First-principles data

1. the reaction Al(N(CH3)2)* + H* → Al* + HN(CH3)2* on Al-terminated RuAl(100): optB88-vdW//rev-vdW-DF2 (remark: this method puts whole depositions too far uphill) ΔE of reaction with adsorbates at infinite separation 0.63 eV
2. amorphous InGaZnO4 (cooled at 270 K/ps), Zn atom (bonded to 4 O; 3.61 Å from the defect) at an O vacancy (charge +2; the missing O was bonded to 1 In and 2 Ga; nearest metals Ga at 1.6 Å, Ga at 2.1 Å, In at 2.3 Å, In at 3.3 Å and Zn at 3.6 Å): LAK on r2SCAN geometries (remark: such values missed their lab check; a learned potential made the glass; includes a lasting rearrangement of the glass) ⁶⁷Zn C_Q 20.7 MHz
3. Al$_{2}$O$_{3}$(0001) (α phase, clean surface), C atom (bonded to H, N and C; C-N 1.35 Å, C-C 1.40 Å) of intact adsorbed pyrrole, at a coverage of 0.73/nm²: HSE06 ΔSCF on r2SCAN+rVV10 geometries C 1s binding energy (referenced to the vacuum level of the adsorbate-free surface, calibrated to one measured line) 291.07 eV
4. slab model of the orthorhombic Pca21 HfO$_{2}$ (111) surface (free-standing, 5 cation layers), polar axis [001], H$_{2}$O-covered surfaces (3 H$_{2}$O/45 Å² each): one-shot HSE06 on r2SCAN+rVV10 orbitals and geometries (remark: the same calculation in r2SCAN+rVV10 missed its lab check; includes the effect of the field from its faces' net charge) E$_{ads}$ per H$_{2}$O on the clean slab (negative if exothermic) -1.157 eV
5. amorphous Si3N4 with 4.3 NH2 and 4.3 NH per nm², reaction N-H* + Hf(MeCp)2Me(OMe) → N-Hf(MeCp)2Me* + MeOH (Hf(MeCp)2Me(OMe) = methoxo(methyl)bis(methylcyclopentadienyl)hafnium) at a full inhibitor layer of acetic acid (bound by AcOH + NH2* → C2H3O2* + NH3; 4.3 per nm²), less one molecule per cell,, 1.16 nm² cell, gas at 10 Pa: transition-state theory on HSE06-D3(BJ)//r2SCAN+rVV10 (remark: not checked against measurements; a spectator ligand has slipped on or left its metal; its edge-sharing tetrahedra may be unusually reactive; one patch of a glass that a learned potential made; the slab has a lower form; with estimated vibrations) log10(k/s⁻¹) from the adsorbed state at 250 °C -13.5
6. loss of one H atom from adsorbed CH$_{3}$C(O)CHCC to the surface, forming CH$_{2}$C(O)CHCC* and H*, on Si-terminated CoSi$_{2}$(111): harmonic transition-state theory on rev-vdW-DF2 (remark: this method missed its lab check on barriers; the surface itself rearranges) log10(k$_{1}$/s⁻¹), forward step, T = 200 °C 0.0, log10(k$_{1}$/s⁻¹), forward step, T = 300 °C 2.1, log10(k$_{1}$/s⁻¹), forward step, T = 400 °C 3.7
7. silanol-terminated SiO$_{2}$(101) in the α-cristobalite structure, α$_{OH}$ = 4.9 OH/nm² (single silanols only), reaction O-Hf(C5H5)(NMe2)2* + H2O → O-Hf(C5H5)(NMe2)(OH)* + HNMe2 (co-reactant's ligand exchange; following O-H* + HfCp(NMe2)3 → O-Hf(C5H5)(NMe2)2* + HNMe2; the grafted Hf is bonded to one O of the surface), surface cell area 1.63 nm²: rev-vdW-DF2//r2SCAN+rVV10 (remark: not checked against measurements) binding energy before reaction (negative if bound) -0.72 eV, energy of the separated products relative to the separated reactants -0.61 eV, reaction energy excluding product desorption (separated reactants to adsorbed products) -0.85 eV, energy of desorption of the gaseous product 0.25 eV
8. a free-standing (0001) film of 6 cation layers cut from wurtzite (P63mc) AlN, 2×2 cell, with 4 × (F⁻ added on the positive face and H⁺ added on the negative face) per 33 Å² cell: r2SCAN+rVV10 (remark: not checked against measurements) average bond length d$_{avg}$ of F coordinated to 2 metal atoms at the surface with positive polarization charge 1.95 Å, average Bader charge on F atoms bonded to 2 cations at the positively polarized surface -0.90 e, average bond length d$_{avg}$ of F coordinated to 3 metal atoms at the surface with positive polarization charge 2.08 Å, average Bader charge on F atoms bonded to 3 cations at the positively polarized surface -0.91 e, average bond length d$_{avg}$ of N coordinated to 4 metal atoms at the surface with positive polarization charge 1.93 Å, average Bader charge on N atoms bonded to 4 cations at the positively polarized surface -2.26 e
9. Hf$_{0.5}$Zr$_{0.5}$O$_{2}$ (Pca2₁) doped with Ce at 6.25% of the cation sublattice, (111)-oriented film at +3% biaxial strain, single Hf$_{15}$Zr$_{15}$Ce$_{2}$O$_{64}$ special quasirandom structure: r2SCAN+rVV10 CN_eff(O) 3.3, average bond length of O 2.156 Å
10. diamond cubic Si (Fd-3m), Sn on Si's site next to interstitial N, charge -1, Cs symmetry, local vibrational mode: the 3rd highest of 3, mostly of atoms other than the defect's N: RPBE at r2SCAN's lattice harmonic wavenumber for a supercell of 64 lattice sites with single-k-point sampling 540 1/cm
11. bare Cu(111), reaction RuO4 → RuO3* + O* at a full inhibitor layer of butanoic acid (bound by nPrCOOH → C4H7O2* + ½ H2; 6.1 per nm²), less one molecule per cell,, 1.48 nm² cell, gas at 10 Pa: transition-state theory on rev-vdW-DF2//r2SCAN+rVV10 (remark: not checked against measurements; from a constrained structure, not a true saddle; the inhibitors move aside, over an unknown barrier; the rate leaves out the wait in a deeper state, so may be far too fast; the top may be a constrained point on the way into the layer; with estimated vibrations) base-10 logarithm of the reverse rate coefficient in s⁻¹ at 250 °C -0.7, log10 of the reactive sticking probability at 250 °C -1.6
12. dissociation AlH(acac)* → AlH* + acac* on the Al/Ni-terminated NiAl(110) surface, acac: acetylacetonate: RPBE//rev-vdW-DF2 (remark: this method puts whole depositions too far uphill) ΔE of reaction with adsorbates at infinite separation 1.34 eV
13. surface decomposition of SiF$_{2}$N(CH$_{3}$)$_{2}$* to SiFN(CH$_{3}$)$_{2}$* + F* on the Si termination of tetragonal-phase WSi$_{2}$(112): rev-vdW-DF2 (remark: this method missed its lab check) E$_{TS}$ − E$_{IS}$, with the adsorbed reactant as initial state 0.68 eV
14. interstitial H in a stack of amorphous HfO2 between W(110) electrodes with 6.2 more O per nm², 1.2 Å from the electrode's outer plane at interface 1, 8.8×10¹³ per cm²: PBEsol (remark: one site in one model; only its sign was checked against measurements) shift of the metal/oxide barrier for electrons (positive toward higher effective work function) 0.02 eV
15. ordered Hf$_{0.5}$Zr$_{0.5}$O$_{2}$ (P-1, triclinic), Cu$_{\mathrm{Hf}}$, ordered alloy, at the chemical-potential limit that minimizes the defect formation energy, μ_Cu = -0.47 eV and μ_Hf = -9.21 eV referenced to the elements: r2SCAN with HSE06 band edges (remark: not checked against measurements) defect formation energy of the +3 charge state for E$_{F}$ at the valence band edge 1.49 eV, defect formation energy of the +2 charge state for E$_{F}$ at the valence band edge 2.00 eV, defect formation energy of the +1 charge state for E$_{F}$ at the valence band edge 2.21 eV, defect formation energy of the 0 charge state for E$_{F}$ at the valence band edge 3.71 eV, defect formation energy of the -1 charge state for E$_{F}$ at the valence band edge 4.49 eV, defect formation energy of the -2 charge state for E$_{F}$ at the valence band edge 6.41 eV
16. loss of one Br atom from adsorbed SiBr$_{4}$ to the surface, forming SiBr$_{3}$* and Br*, on Si-terminated NbSi$_{2}$(10-12): RPBE//rev-vdW-DF2 (remark: not checked against measurements) ΔE of reaction with adsorbates at infinite separation -0.97 eV